CdBr₂, 2D slab
functional: DFT-PBE
valence band maximum below the vacuum level: 7.30 eV